DFT results

At the B2GP-PLYP-D3(BJ)//ωB97X-D3(BJ) level, the gas-phase dissociative ionization e⁻ + Mg(tBu)2 → Mg(tBu)⁺ + tBu + 2 e⁻ (remark: not checked against measurements) shows a reaction threshold energy from thermochemistry at 0 K of 8.06 eV.
According to optB88-vdW//rev-vdW-DF2, CoCl adsorbed on Co/Si-terminated CoSi(100) precovered with 6.8 CH3 per nm² (1.17 nm² cell) (remark: the same calculation in rev-vdW-DF2 missed its lab check on clean surfaces; the layer rearranges into a higher form than its reference, and a lower one may exist) has an energy of formation from Co(s), HCl(g) and H2(g) of -0.70 eV and a change in E_ads with respect to the pristine surface (positive = less strongly bound) of 0.22 eV.
At the r²SCAN level, a freestanding NW (wire axis ∥ [100], D = 0.59 nm) of Au-Al compound AuAl2 [No. 225] (wire stoichiometry Al6Au3, 9 atoms in the 1D unit cell) (remark: partly reconstructed from the ideal cut; magnetic here, unlike the bulk, perhaps spuriously; another spin state competes) shows a g(EF), electronic density of states per atom at the Fermi level of 0.262 states/(eV atom).
At the DD-r²SCAN level, the Ti(Si)–H(i) center in beta-Si3N4 (net spin moment: 0 μB for charge -1, 1 μB for charge -2) (remark: such barriers missed their lab check, and real ones can be far lower) shows an electron capture barrier from Marcus theory (initial charge state -1) of 0.41 eV.
At the PBEsol ΔSCF on r²SCAN+rVV10 geometries level, a surface O atom (bonded to 3 Zr, and to Zr of the adsorbate; 0.3 Å below the adsorbate-free surface's top heavy atom) beside intact adsorbed ZrCp(NMe2)3 on clean (-111) face of ZrO2 in the monoclinic phase (at a coverage of 0.75/nm²) (remark: its lab check passed, but had no case like this) shows an O 1s core ionization energy (relative to the vacuum level of the surface with no adsorbate, calibrated using one experimental peak) of 535.55 eV and a binding energy offset of the oxygen 1s photoemission peak from the substrate's own peak of 0.21 eV.
According to HSE06 on r²SCAN geometries, an In atom (bonded to 5 O; to 6 O without the defect; 2.30 Å from the defect) at an O vacancy (charge +2; the missing O was bonded to 2 In and 1 Ga; nearest metals In at 2.2 Å, In at 2.3 Å, Ga at 2.8 Å, Ga at 3.3 Å and Ga at 3.5 Å) in amorphous In-Ga mixed oxide with a molar In-to-Ga ratio of 1:2 (remark: such values missed their lab check, which had only other elements; a learned potential made the glass; includes a lasting rearrangement of the glass) has a ¹¹⁵In NMR quadrupolar coupling parameter C_Q of 264 MHz.
At the r²SCAN on r²SCAN+rVV10 geometries level, an N atom (in a molecule with no bond to the surface; bonded to N and C; accepting an H bond from O) of intact adsorbed benzotriazole on dimerized Si(100) (2×1) fully covered by OH/H pairs, one per dimer, with the OH groups in line along one side of the row (at a coverage of 0.85/nm²) (remark: the surface is metastable, as it has a lower form; less sure, as electrons probably drifted into a level that the hole pulls down) shows a Q_Bader of N (final state, incl. core-hole charge) of -0.74 e and a Bader electron gain ΔN of the adsorbate in response to core ionization (overestimates the transferred charge) of 0.12.
According to r²SCAN+rVV10, Gd-doped polar orthorhombic HfO2 (Pca2₁) with Gd on 6.25% of cation sites and charge-compensating vacancies on 1.56% of O sites ((001) layer under equibiaxial strain of -1%, one Hf30Gd2O63 special quasi-random cell, domain-wall-free switching through Pbcm with oxygen displaced across the cation layers) (remark: not checked against measurements) has a ferroelectric switching energy barrier of 158.4 meV per formula unit, an energy difference between the reversed and initial states at fixed dopant positions of 3.5 meV per formula unit and a Ps along c (ΔP/2) of 66.6 μC/cm2.
At the PBEsol on r²SCAN geometries level, one impact of a neutral 25 eV Ar atom on free-standing single-layer hexagonal BN (incident along the normal, on a line that passes 0.08 Å from N at the top and 1.38 Å from B at the top, slab at 0 K, at the moment of the greatest force on the projectile) (remark: not checked against measurements; one trajectory, not a mean) shows a potential energy relative to the slab at rest and the projectile at infinity of 9.42 eV.
At the r²SCAN+rVV10 level, a surface Ni atom (bonded to 4 Si, and to N and Ta of the adsorbate; 0.4 Å above the adsorbate-free surface's top heavy atom) beside reacted Ta(NMe2)5 (split into C8H24N4Ta (on Ni and Si) and C2H6N (on Ni and Si)) on pristine (010) facet of Pnma NiSi (smallest lattice constant b) (at a coverage of 0.44/nm²) (remark: the thin slab distorts; the surface is metastable, as it has a lower form; other products may be lower) shows a Ni-Si bond length (min) of 2.30 Å, a longest Ni–Si bond length of 2.42 Å, a surface–adsorbate Ni–N bond length of 2.09 Å and a surface–adsorbate Ni–Ta bond length of 2.66 Å.
At the HSE06 ΔSCF on r²SCAN+rVV10 geometries level, a surface Y atom (bonded to 5 O, and to O of the adsorbate; 0.8 Å below the adsorbate-free surface's top heavy atom; one of 2 alike) beside reacted EtOH (split into C2H5O (on Y) and H (on O)) on pristine bixbyite-type Y2O3(111) (at a coverage of 0.52/nm²) (remark: its lab check passed, but had no case like this; other products may be lower; less sure for a transition metal in a compound) shows a binding energy offset of the yttrium 3d5/2 photoemission peak from the substrate's own peak of 0.32 eV.
At the r²SCAN+rVV10 level, the band of the bend of SiH bonded to three Mo (the lower in wavenumber of 2 such; one mode per cell) at the reacting site after the step SiH4 → SiH3* + H* on pristine Mo(110) slab (1.1 nm² surface cell) (remark: such values missed their lab check in r2SCAN+rVV10; the product may have lower forms) shows a harmonic normal-mode frequency of 506 cm⁻¹ and a ν̃_harm with H replaced by ²H of 380 cm⁻¹.
At the r²SCAN level, oxygen interstitial defect in amorphous In-Ga-Zn oxide of metal composition In:Ga:Zn = 2:1:1 (at a site where it rests at charge 0 as a peroxide ion, with O bonded to In at 2.18 Å, Ga at 2.19 Å, In at 2.24 Å, and O bonded to In at 2.11 Å) (remark: a learned potential made the glass; not checked against measurements, and a related check on crystals missed; a single hole may be bound too weakly; one site in one model; a lower form of another sort isn't counted) shows a transition level ε(0/-) measured down from the CBM of 0.20 eV, a transition level ε(-/2-) measured down from the CBM of 1.12 eV, a transition level ε(0/-) measured from the VBM of 1.05 eV and a transition level ε(-/2-) measured from the VBM of 0.13 eV.
According to r²SCAN, a Zn atom (bonded to 5 O; to 4 O without the defect; 3.97 Å from the defect) at an O vacancy with one H 3.1 Å away (charge -1; as H on metal; the missing O was bonded to 1 In, 2 Ga and 1 Zn; the metals nearest to the vacant site are Zn at 1.6 Å, In at 2.0 Å, Ga at 2.3 Å, In at 3.2 Å and Ga at 3.4 Å) in amorphous InGaZnO4 of low density (5.24 g/cm³) (remark: not checked against measurements; a learned potential made the glass; it may ionize in a larger cell; metals trap two of the electrons, and in HSE06 such forms are almost never as stable as charge +1; without the cell's charged background, about 0.2 eV higher per unit of positive charge; with the core hole its sign may differ) has an initial-state contribution to the Zn 1s binding energy shift from the average over Zn atoms in the defect-free film of -0.35 eV and an initial-state contribution to the Zn 1s binding energy shift, referenced to the same atom with no defect present of -0.28 eV.
According to DD-RSH-CAM, an Ag(As) center in As2Se3 [No. 12] (Wyckoff letter i, multiplicity 4, bonded to 6 Se, mean bond length 2.68 Å) (remark: a further charge may be stable; this method missed its lab check) has a highest stable charge q of 0.00 e.
According to r²SCAN on r²SCAN+rVV10 geometries, a surface F atom (bonded to Hf, and to Hf of the adsorbate; level with the adsorbate-free surface's top heavy atom; one of 2 alike) beside intact adsorbed HfI4 on fluorinated monoclinic HfO2(-111), with 18.3 F per nm² (coverage 0.76 per nm²) (remark: the surface is metastable, as it has a lower form; at best metastable, as a reacted form is lower; a bond of the surface opens) has a net Bader charge of the fluorine atom in the ground state of -0.74 e, a Q_Bader of F (final state, incl. core-hole charge) of -0.02 e and a range (max − min) of F 1s shifts over like atoms in the initial-state approximation of 0.10 eV.